First-principles data

HSE06 run on 4H-SiC (space group P63mc), Ga on Si's site next to interstitial H, on the quasi-cubic site of Si, net spin 1 μB at charge -1 and 0 μB at charge -2 (remark: one charge is never the lowest (negative U); the pair isn't bound at some charges; such values missed their lab check) finished: reorganization energy in charge state -1, from the optimized geometry of charge state -2 = 0.67 eV, Huang–Rhys S of the final charge state -1 after a vertical transition at the geometry of charge state -2 = 9.9, effective phonon energy at charge -1, -1/-2 configuration coordinate = 64 meV, reorganization energy in charge state -2, from the optimized geometry of charge state -1 = 0.79 eV, Huang–Rhys S of the final charge state -2 after a vertical transition at the geometry of charge state -1 = 10, effective phonon energy at charge -2, -1/-2 configuration coordinate = 74 meV
rev-vdW-DF2 run on *HfH(NH2)Cl2 → *Hf(NH2)Cl2 + *H on the Hf/N-terminated HfN(100) facet (remark: this method missed its lab check) finished: forward barrier Ea,fwd, referenced to the adsorbed reactant = 1.52 eV